Computed values

## magnesium nickel aluminum oxide Mg3Ni2Al2O8 (space group C2/m)
GGA-PBEsol results
computed VBM–CBM gap: 0.8 eV

## Ca2ThI6 (space group P21/m)
HSE results
computed VBM–CBM gap: 0.7 eV

## Ba2O6Ra (space group I4/mmm)
HSE results
computed VBM–CBM gap: 3.9 eV

## BaO (space group R3m)
HSE results
computed VBM–CBM gap: 3.7 eV
lab value: BaO (Fm-3m): band gap 3.9 eV